Simulation summary

We ran DFT-r2SCAN on LaCuSn3 (Cmmm) and found that its principal component of the electric field gradient at the lanthanum site is 1.83 ×10²¹ V/m², its La-site field-gradient asymmetry parameter is 0.40, its absolute value of the nuclear quadrupole coupling constant of lanthanum is 9.13 MHz, its highest nuclear quadrupole resonance frequency of lanthanum is 1.92 MHz, its principal component of the electric field gradient at the copper site is 0.70 ×10²¹ V/m² and its Cu-site field-gradient asymmetry parameter is 0.67.
We ran DFT-r2SCAN on Mn2NiRh5B2 (P4/mbm) and found that its principal component of the electric field gradient at the manganese site is -1.59 ×10²¹ V/m², its Mn-site field-gradient asymmetry parameter is 0.46, its absolute value of the nuclear quadrupole coupling constant of manganese is 12.7 MHz, its highest nuclear quadrupole resonance frequency of manganese is 3.66 MHz, its principal component of the electric field gradient at the nickel site is 1.99 ×10²¹ V/m² and its Ni-site field-gradient asymmetry parameter is 0.15.
When LaPtSi3 (I4mm) is calculated with DFT-r2SCAN, the principal component of the electric field gradient at the lanthanum site is 2.86 ×10²¹ V/m², the La-site field-gradient asymmetry parameter is 0.00, the absolute value of the nuclear quadrupole coupling constant of lanthanum is 14.2 MHz and the highest nuclear quadrupole resonance frequency of lanthanum is 3.05 MHz.
When ScTi2B6 (P6/mmm) is calculated with DFT-r2SCAN, the principal component of the electric field gradient at the scandium site is 0.97 ×10²¹ V/m², the Sc-site field-gradient asymmetry parameter is 0.00, the absolute value of the nuclear quadrupole coupling constant of scandium is 5.17 MHz, the highest nuclear quadrupole resonance frequency of scandium is 1.11 MHz, the principal component of the electric field gradient at the titanium site is 2.51 ×10²¹ V/m² and the Ti-site field-gradient asymmetry parameter is 0.00.
When Tl2HgAuCl6 (C2/m) is calculated with r2SCAN+rVV10, the principal component of the electric field gradient at the thallium site is -3.07 ×10²¹ V/m² and the Tl-site field-gradient asymmetry parameter is 0.57.
We ran DFT-r2SCAN on AuSc5Se4 (I4/m) and found that its principal component of the electric field gradient at the selenium site is -2.13 ×10²¹ V/m² and its Se-site field-gradient asymmetry parameter is 0.38.
When SrCu2S2 (I4_1/amd) is calculated with DFT-r2SCAN, the principal component of the electric field gradient at the strontium site is 0.43 ×10²¹ V/m², the Sr-site field-gradient asymmetry parameter is 0.00, the absolute value of the nuclear quadrupole coupling constant of strontium is 3.15 MHz, the highest nuclear quadrupole resonance frequency of strontium is 0.524 MHz, the principal component of the electric field gradient at the copper site is -10.5 ×10²¹ V/m² and the Cu-site field-gradient asymmetry parameter is 0.12.
When Mg3Ag3Sn (P6_3/m) is calculated with DFT-r2SCAN, the principal component of the electric field gradient at the magnesium site is -0.62 ×10²¹ V/m², the Mg-site field-gradient asymmetry parameter is 0.85, the absolute value of the nuclear quadrupole coupling constant of magnesium is 2.97 MHz, the highest nuclear quadrupole resonance frequency of magnesium is 0.804 MHz, the principal component of the electric field gradient at the silver site is -2.35 ×10²¹ V/m² and the Ag-site field-gradient asymmetry parameter is 0.62.
When Cs2NpNb3O12 (R-3m) is calculated with DFT-r2SCAN, the principal component of the electric field gradient at the niobium site is 13.6 ×10²¹ V/m², the Nb-site field-gradient asymmetry parameter is 0.13, the absolute value of the nuclear quadrupole coupling constant of niobium is 105 MHz and the highest nuclear quadrupole resonance frequency of niobium is 17.5 MHz.
When Pd6Ag2Au (Fmmm) is calculated with DFT-r2SCAN, the principal component of the electric field gradient at the silver site is -0.75 ×10²¹ V/m² and the Ag-site field-gradient asymmetry parameter is 0.24.
We ran r2SCAN+U on KNpSnBr6 (P-31c) and found that its principal component of the electric field gradient at the potassium site is 0.069 ×10²¹ V/m², its K-site field-gradient asymmetry parameter is 0.00, its absolute value of the nuclear quadrupole coupling constant of potassium is 0.101 MHz, its highest nuclear quadrupole resonance frequency of potassium is 0.051 MHz, its principal component of the electric field gradient at the tin site is 0.161 ×10²¹ V/m² and its Sn-site field-gradient asymmetry parameter is 0.00.
When Ca3NiIn3Ge2 (P-62m) is calculated with DFT-r2SCAN, the principal component of the electric field gradient at the germanium site is -15.0 ×10²¹ V/m², the Ge-site field-gradient asymmetry parameter is 0.00, the absolute value of the nuclear quadrupole coupling constant of germanium is 71.1 MHz and the highest nuclear quadrupole resonance frequency of germanium is 11.8 MHz.
We ran DFT-r2SCAN on NbGa2 (Pnma) and found that its principal component of the electric field gradient at the niobium site is 1.24 ×10²¹ V/m², its Nb-site field-gradient asymmetry parameter is 0.46, its absolute value of the nuclear quadrupole coupling constant of niobium is 9.61 MHz and its highest nuclear quadrupole resonance frequency of niobium is 1.57 MHz.
When Sc2WMn3 (C2/m) is calculated with DFT-r2SCAN, the principal component of the electric field gradient at the scandium site is 1.57 ×10²¹ V/m², the Sc-site field-gradient asymmetry parameter is 0.38, the absolute value of the nuclear quadrupole coupling constant of scandium is 8.37 MHz, the highest nuclear quadrupole resonance frequency of scandium is 1.77 MHz, the principal component of the electric field gradient at the tungsten site is -14.5 ×10²¹ V/m² and the W-site field-gradient asymmetry parameter is 0.41.
We ran r2SCAN+rVV10 on AgScTe2 (P-4m2) and found that its principal component of the electric field gradient at the silver site is 1.79 ×10²¹ V/m², its Ag-site field-gradient asymmetry parameter is 0.00, its principal component of the electric field gradient at the scandium site is 1.36 ×10²¹ V/m², its Sc-site field-gradient asymmetry parameter is 0.00, its absolute value of the nuclear quadrupole coupling constant of scandium is 7.24 MHz and its highest nuclear quadrupole resonance frequency of scandium is 1.55 MHz.
We ran DFT-r2SCAN on La2YCu2Al7 (R-3m) and found that its principal component of the electric field gradient at the copper site is -0.87 ×10²¹ V/m², its Cu-site field-gradient asymmetry parameter is 0.00, its absolute value of the nuclear quadrupole coupling constant of copper is 4.64 MHz and its highest nuclear quadrupole resonance frequency of copper is 2.32 MHz.